DFT results

Q: What does PBEsol give for CoNiRuSi6 (P3m1) (pressurized to 20 GPa)?
A: The mean density of states in a window of roughly ±0.2 eV centred on EF is 0.306 states/eV per atom.

Q: What does SCAN give for CsCl-type RuSi (Pm-3m)?
A: The mean density of states in a window of roughly ±0.2 eV centred on EF is 0.113 states/eV per atom.

Q: What does vdW-DF-cx give for SnTe4Ti (P2/m) (+2% uniaxial deformation along [010], cell otherwise fixed)?
A: The mean density of states in a window of roughly ±0.2 eV centred on EF is 0.558 states/eV per atom.

Q: What does rSCAN give for Au (Fm-3m)?
A: The mean density of states in a window of roughly ±0.2 eV centred on EF is 0.269 states/eV per atom, the Fermi velocity averaged over the Fermi surface is 14.27 10⁵ m/s, the GH is 21.00 GPa, the E_VRH is 60.28 GPa, the stiffness matrix element C11 is 172.3 GPa and the stiffness matrix element C12 is 147.8 GPa.
As measured, it has a shear modulus of 28 GPa (hard), a Young's modulus of 80 GPa (fcc, 293 K), a C11 of 186 GPa (fcc, single crystal, 298 K) and a C12 of 163 GPa (fcc, 298 K).